First-principles data

Calculations on a Si_B center in triclinic Mg2B2O5 (Wyck. 2i, x/a = 0.2, y/b = 0.68, z/c = 0.36) with r2SCAN with HSE06 band edges yield a spectral width of the emission at T = 300 K (h⁺ capture, initial q = -1) of 1.02 eV.
With r2SCAN+rVV10 with HSE06 band edges, we obtain for an In_Cd center in rhombohedral MgCd4S5 (#160) (under growth conditions most conducive to the defect, on the 3a site at (0, 0, 0.8)) a formation energy for E_F in the middle of the band gap of -0.48 eV.
Calculations on the tetragonal Ba2Ag2CoO2Se2 (105) surface (#139) (outermost layer a half layer of O, subsurface Ag, from the bulk band edges) with r²SCAN yield a VBM depth below vacuum of 4.36 eV.
With HSE, we obtain for the cubic HgCd7Te8 (110) surface (#216) (outermost layer Cd4Te4, subsurface HgCd3Te4, from the bulk band edges) a VBM depth below vacuum of 5.66 eV.
With r²SCAN, we obtain for the (101) face of chernovite (YAsO4) (outermost layer Y, subsurface 2 O) a filled surface-state level above E_v of 0.40 eV and a mean tensile surface stress (τ_11 + τ_22)/2 of 0.5 N/m.
With r²SCAN, we obtain for the tetragonal Y3Ag2Au (103) surface (#123) (outermost layer Y3Ag2Au, subsurface Y3Ag2Au) an E_vac − E_F of 3.34 eV.
Calculations on a V_In center in tetragonal AgMg2InTe4 (#121) with r2SCAN+rVV10 with HSE06 band edges yield a no. of unpaired e⁻ (charge +2) of 1, a no. of unpaired e⁻ (charge +1) of 0.00, a no. of unpaired e⁻ (charge 0) of 1, a no. of unpaired e⁻ (charge -1) of 2, a no. of unpaired e⁻ (charge -2) of 1 and a no. of unpaired e⁻ (charge -3) of 0.00.
With r²SCAN, we obtain for the orthorhombic TlF3 (010) surface (#62) (outermost layer F, subsurface TlF) a mean tensile surface stress (τ_11 + τ_22)/2 of 0.4 N/m.
With r²SCAN, we obtain for In diffusing interstitially in diamond-cubic C (singly positive) (remark: In r2SCAN a form with the displaced host atom further from the guest, or the host further rearranged, lies up to 0.6 eV below the lowest compact form; At the highest saddle the closed shell isn't the lowest electronic state; If the spin changes on the way, to 2 unpaired electrons, the barrier in r2SCAN could be as low as 4.68 eV; If the spin changes on the way, to 2 unpaired electrons, the barrier in HSE06 could be as low as 4.81 eV) an E_m (3D) of 4.89 eV.
Calculations on the monoclinic Nb15MoO41 (20-1) surface (#5) (outermost layer O (out of 4 O), subsurface Nb, a half layer of O, Nb, 2 O and NbO and, on the other side, outermost layer O, subsurface a half layer of O, Mo, Nb, 3 O (out of 4 O) and Nb) with r²SCAN yield an avg. surface energy γ_s of 0.82 J/m² and a mean direction-averaged surface stress (tensile positive) of 2.8 N/m.
With r2SCAN+rVV10, we obtain for the orthorhombic Sc2TeS2 (010) surface (#71) (outermost layer Sc2TeS2, subsurface Sc2TeS2, from the bulk band edges) an EA of 4.44 eV.
With HSE, we obtain for the (20-1) surface of Ag2Ga2TeS3 (C2) (ending in S over Ga, from the bulk band edges) a VBM depth below vacuum of 6.22 eV.
Calculations on a H_i center in tetragonal AgGaGeS4 (#82) with r2SCAN with HSE06 band edges yield a spectral width of the emission at T = 300 K (h⁺ capture, initial q = -1) of 0.42 eV.
With r²SCAN, we obtain for the rhombohedral Y3Pd4 (11-20) surface (#148) (outermost layer a half layer of Pd, subsurface Y) an E_vac − E_F of 3.55 eV.
With HSE, we obtain for N on P's site in RuSi4P4 (P1) (site 1a at 0.77 0.64 0.56) (remark: further charges may be stable) a transition level (0/−2) above E_v of 1.98 eV and a transition level (0/−2) below E_c of 0.26 eV.
With r²SCAN, we obtain for the orthorhombic Ca3Ag4Ge4 (114) surface (#71) (outermost layer Ag, subsurface Ge) a surface energy of 0.84 J/m².
With r2SCAN with HSE06 band edges, we obtain for a V_Rb center in orthorhombic Rb4Mg3H10 (#64) (Wyckoff position 8f (0, 0.24, 0.1)) a transition level (+1/−1) above E_v of 1.69 eV and a transition level (+1/−1) below E_c of 2.78 eV.
Calculations on the orthorhombic YPtSi (001) surface (#62) (outermost layer PtSi, subsurface Y) with r²SCAN yield a surface energy of 1.77 J/m².
Calculations on a F_S center in orthorhombic CaHfS3 (#62) (4c site (0.47, 0.25, 0.62)) with r2SCAN with HSE06 band edges yield a donor level (+1/0) above E_v of 2.33 eV and a donor level (+1/0) below E_c of 0.01 eV.
Calculations on a Co_Be center in β-BeO (at the defect's most favorable μ limit) with r2SCAN with HSE06 band edges yield an energy of formation for net charge -3 with the electron chemical potential at the VBM of 24.58 eV.
Calculations on a Hg_Cs center in orthorhombic CsLiHgS2 (#67) with HSE yield a transition level (+1/−1) above E_v of 1.24 eV and a transition level (+1/−1) below E_c of 2.25 eV.
Calculations on the rhombohedral SrHf4(AsO4)6 (10-14) surface (#148) (outermost layer O, subsurface Hf2O2) with r²SCAN yield a calculated energy gap at the surface of 3.90 eV.
With r2SCAN on a learned potential's paths, we obtain for Si migration by the interstitial mechanism in C40 NbSi2 (P6222) (path: the easiest) a barrier height for migration of 0.53 eV.
With r2SCAN+rVV10, we obtain for the monoclinic BiInS2 (001) surface (#12) (outermost layer S, subsurface In) an E_vac − E_F of 6.59 eV.
Calculations on the orthorhombic Ag2GeSeS2 (100) surface (#36) (outermost layer Ag, subsurface S) with r²SCAN yield a mean tensile surface stress (τ_11 + τ_22)/2 of -0.4 N/m.
With r2SCAN with HSE06 band edges, we obtain for Si on Al's site in InAl3As4 (P-43m) (in the growth that favours it most) (remark: further charges may be stable) an energy of formation for net charge +1 with the electron chemical potential at the VBM of -0.57 eV, an energy of formation for net charge 0 with the electron chemical potential at the VBM of 1.51 eV and an energy of formation for net charge -1 with the electron chemical potential at the VBM of 3.47 eV.
With r2SCAN with HSE06 band edges, we obtain for a V_O center in triclinic NaPO3 (#2) (most favourable growth environment for this defect, position 2i, (x, y, z) = (0.13, 0.73, 0.51)) (remark: further charges may be stable) a formation energy for E_F in the middle of the band gap of 1.09 eV.
With r2SCAN+rVV10, we obtain for the inverse perovskite Ba3GeO (100) surface (#62) (outermost layer 2 Ba, subsurface Ge) a vertical relaxation of surface barium (negative towards the centre of the slab) of -0.27 Å.
Calculations on NbSe2Cl2 (P-1) with r2SCAN+rVV10 with HSE06 band edges (remark: only lower bounds) yield a p-type pinning energy E_pin(p) − E_VBM of -1.02 eV and a depth of the n-type pinning level below E_C of 0.21 eV.
Calculations on the (010) surface of Cu2SiTe3 (Cc) (ending in CuSiTe2 over Cu2Te2) with r2SCAN+rVV10 yield a surface energy of 0.53 J/m².
Calculations on the orthorhombic NbRhP (100) surface (#62) (outermost layer Nb, subsurface Rh) with r²SCAN yield a mean tensile surface stress (τ_11 + τ_22)/2 of -1.4 N/m.
Calculations on a V_Cu center in orthorhombic KBi2CuS4 (#36) with r2SCAN with HSE06 band edges (remark: further charges may be stable) yield an acceptor level (0/−1) above E_v of 0.17 eV and an acceptor level (0/−1) below E_c of 1.33 eV.